* O8Ti2VW in No. 47: DFT-PBE average volume per atom 10.8 Å³ per atom
* GaS2Se2V in No. 187: PBE+D3(BJ) volumetric mass density 5.125 g/cc, mean distance to the closest neighbouring atom 2.471 Å, cell length a 3.385 Å, lattice parameter c 11.19 Å, avg. NN distance at the Ga site (6 neighbors) 2.447 Å
* Ag2I6PbSn in No. 83: DFT-PBE (remark: doubtful) electronic density of states near the Fermi level (within about 0.2 eV) 0.012 states/eV per atom
* Co3FeMnPd3 in No. 10, (010) plane strained biaxially by +3%: DFT-PBEsol net magnetic moment μ 1.56 μB/atom
* CoH3Pb in No. 63, (010) plane strained biaxially by +2.4%: rVV10 average volume per atom 12.2 Å³ per atom
* InO4ScZn in No. 160, (0001) plane strained biaxially by +1%: DFT (LDA) average volume per atom 12.4 Å³ per atom
* Ge2SnTe3 in No. 164, (0001) plane strained biaxially by -2%: DFT-PBEsol strain energy E_s 5.720 meV/atom, half-trace of the in-plane stress tensor (compression negative) -1.594 GPa
* CaSn2AsBi in P3m1: PET-OMAD-S (machine-learned potential) average volume per atom 29.7 Å³ per atom
* Hf2N3V in No. 11, (010)-layered antiferromagnetic order: DFT-PBEsol net magnetic moment μ 0.00 μB/atom
* Ge7Sn3 in No. 160, (0001) plane strained biaxially by +2.25%: GFN1-xTB (tight binding) strain energy E_s 7.985 meV/atom, half-trace of the in-plane stress tensor (compression negative) 2.090 GPa
* CaIn2SbP in P63mc: SevenNet-0 (machine-learned potential) Voigt–Reuss–Hill shear modulus 13.81 GPa, Hill Young's modulus E_H 37.04 GPa, elastic constant C11 62.40 GPa, elastic constant C12 30.84 GPa, elastic constant C13 27.77 GPa, elastic constant C33 54.03 GPa
* ClSbV in No. 156: vdW-DF-cx (remark: not the ground state) average Fermi velocity 1.692 10⁵ m/s, largest local magnetic moment (spin contribution) 0.982 μ_B
* Mg2GeSiO6 in R3: DFT-PBEsol average volume per atom 9.3 Å³ per atom
* Ag4CuPdSn2 in No. 6, (001) plane strained biaxially by -0.75%: DFT-r2SCAN theoretical band gap 0.00 eV
* gamma-GaSe, (0001) plane strained biaxially by -2%: PBE+D3(BJ) harmonic mean of the directional hole effective masses 0.265 m_e, strain energy E_s 7.411 meV/atom, half-trace of the in-plane stress tensor (compression negative) -2.394 GPa; vs experiment: GaSe (phase not stated): hole mass = 0.5 m_e (density-of-states, approximate value, p-type, Hall constant)
* Mn2NiCd in P4/mmm: DFT (LDA) average volume per atom 13.4 Å³ per atom